DFT results

transition-state theory on optB88-vdW//r²SCAN+rVV10 run on a-Si3N4 slab terminated by NH2 (4.3 nm⁻²) and NH (4.3 nm⁻²), reaction N-H* + Ru(tmm)(CO)3 → N-Ru(CO)3(tmm·H)* (Ru(tmm)(CO)3 = tricarbonyl(trimethylenemethane)ruthenium) at a full inhibitor layer of dichlorodimethylsilane (bound by SiMe2Cl2 + H* → SiC2H6Cl* + HCl; 2.6 per nm²), 1.16 nm² slab cell, gas phase at 10 Pa (remark: not checked against measurements; from a constrained structure, not a true saddle; its edge-sharing tetrahedra may be unusually reactive; one patch of a glass that a learned potential made; the slab has a lower form; with estimated vibrations) finished: Arrhenius activation energy of the reaction from the adsorbed state at 250 °C = 2.63 eV, log k (base 10, k in s⁻¹) for the surface reaction from the adsorbed state at 250 °C = -12.2, lg(k_rev/s⁻¹), T = 250 °C = 12.3, base-10 logarithm of the per-site forward rate in s⁻¹ at 250 °C, assuming no reverse reaction = -19.6
transition-state theory on r²SCAN+rVV10 run on clean ruthenium (0001) surface, reaction Ru(EtCp)(NC4H4) → C11H12NRu* + H* (by C-H scission; Ru(EtCp)(NC4H4) = (ethylcyclopentadienyl)(pyrrolyl)ruthenium) at a full inhibitor layer of butanethiol (bound by BuSH → C4H9S* + ½ H2; 5.7 per nm²), less one molecule per cell,, 1.57 nm² slab cell, gas phase at 10 Pa (remark: not checked against measurements; an unconfirmed saddle; with estimated vibrations) finished: Arrhenius activation energy of the reaction from the adsorbed state at 250 °C = 1.02 eV, log10(A / s⁻¹) for the reaction from the adsorbed state at 250 °C = 12.6, log k (base 10, k in s⁻¹) for the surface reaction from the adsorbed state at 250 °C = 2.8, lg(k_rev/s⁻¹), T = 250 °C = 3.9, log10 of the reaction probability per surface collision at 250 °C = -10.0
transition-state theory on ωB97M-V//r²SCAN+rVV10 run on a-SiO2 with an OH site density of 4.1 sites/nm², reaction O-H* + HfCp2Me2 → O-Hf(C5H5)2Me* + CH4 (HfCp2Me2 = bis(cyclopentadienyl)dimethylhafnium) at a full inhibitor layer of acetic acid (bound by AcOH + OH* → C2H3O2* + H2O; 3.4 per nm²), less one molecule per cell,, 1.45 nm² slab cell, gas phase at 10 Pa (remark: not checked against measurements; one patch of a glass that a learned potential made; the slab has a lower form; with estimated vibrations) finished: Arrhenius activation energy of the reaction from the adsorbed state at 250 °C = 0.80 eV, log k (base 10, k in s⁻¹) for the surface reaction from the adsorbed state at 250 °C = 4.5, lg(k_rev/s⁻¹), T = 250 °C = -9.0, log10 of the reaction probability per surface collision at 250 °C = -5.9
transition-state theory on optB88-vdW//r²SCAN+rVV10 run on a-HfO2 with an OH site density of 6.7 sites/nm², reaction O-H* + Hf(NMe2)4 → O-Hf(NMe2)3* + HNMe2 (Hf(NMe2)4 = tetrakis(dimethylamido)hafnium) at a full inhibitor layer of aniline (bound by aniline + OH* → C6H6N* + H2O; 4.2 per nm²), less one molecule per cell,, 1.19 nm² slab cell, gas phase at 10 Pa (remark: not checked against measurements; a surface atom is drawn up, over an unknown barrier; an unconfirmed saddle; one patch of a glass that a learned potential made; with estimated vibrations) finished: Arrhenius activation energy of the reaction from the adsorbed state at 250 °C = 1.05 eV, log k (base 10, k in s⁻¹) for the surface reaction from the adsorbed state at 250 °C = -0.8, lg(k_rev/s⁻¹), T = 250 °C = 6.3, log10 of the reaction probability per surface collision at 250 °C = -9.8